| Formula | Space group | Case | Functional | Volume [Å³ per atom] |
|---|---|---|---|---|
| Sr2AsCl | R-3m | +1% isotropic strain within the (0001) plane | PBEsol+D3 | 29.8 |